Computed values

At the PBE level, the zirconium iron silicide ZrFeSi₂ [Immm] shows a cell parameter a of 5.169 Å, a length of lattice vector b of 7.744 Å and a unit-cell edge length c of 17.12 Å.
At the r2SCAN level, LuNbO4 [P2/c] (+1.5% biaxial strain in the (001) plane) shows a cell parameter a of 5.135 Å, a length of lattice vector b of 5.444 Å, a unit-cell edge length c of 5.203 Å, a density of 7.617 g/cc, an average distance from each atom to its closest neighbor of 1.966 Å and a shortest O nearest-neighbour distance of 1.864 Å.
According to PBEsol, Ag2Ga [P-62m] has a cell parameter a of 7.650 Å, a unit-cell edge length c of 2.886 Å, a density of 9.720 g/cc and an average distance from each atom to its closest neighbor of 2.708 Å.
At the PBE level, InGaAsBi [Pmm2] (biaxially strained by -2.4% in the (100) plane) shows a cell parameter a of 4.496 Å, a length of lattice vector b of 4.366 Å, a unit-cell edge length c of 6.230 Å, a density of 6.360 g/cc, an average distance from each atom to its closest neighbor of 2.639 Å and a shortest As nearest-neighbour distance of 2.583 Å.
According to PBE, the tantalum niobium phosphide TaNbP₂ [C2] has a cell parameter a of 4.724 Å, a length of lattice vector b of 11.43 Å, a unit-cell edge length c of 7.467 Å, a density of 8.741 g/cc, an average distance from each atom to its closest neighbor of 2.538 Å and a conventional unit-cell parameter β of 108.4 degrees.
According to r2SCAN, the cobalt nickel silicide Co₂NiSi₆ [P3̄m1] (12 GPa) has a cell parameter a of 3.691 Å, a unit-cell edge length c of 9.090 Å, a density of 5.344 g/cc, an average distance from each atom to its closest neighbor of 2.244 Å, a shortest Si nearest-neighbour distance of 2.226 Å and a longest Si bond length in the first coordination shell of 2.616 Å.
At the PBE level, Ag2ClBr [R-3m] (+1.5% biaxial strain in the (0001) plane) shows a cell parameter a of 4.115 Å, a unit-cell edge length c of 19.33 Å, a density of 5.819 g/cc, an average distance from each atom to its closest neighbor of 2.854 Å, a shortest Cl nearest-neighbour distance of 2.837 Å and a longest Cl bond length in the first coordination shell of 2.837 Å.
At the PBE+D3(BJ) level, TaMoAs₂I₂ [Cm] ([010] axis strained uniaxially by -2%) shows a cell parameter a of 12.92 Å, a length of lattice vector b of 3.419 Å, a unit-cell edge length c of 6.077 Å, a density of 8.533 g/cc, an average distance from each atom to its closest neighbor of 2.620 Å and a shortest Mo nearest-neighbour distance of 2.541 Å.